Formula  Symmetry  Theory  Modulus of rigidity [GPa]  Young's modulus [GPa]
Ag2HgSnTe2Se2  C2  r²SCAN+rVV10  12  33
Ni3MgSi2  No. 74  r2SCAN  73  190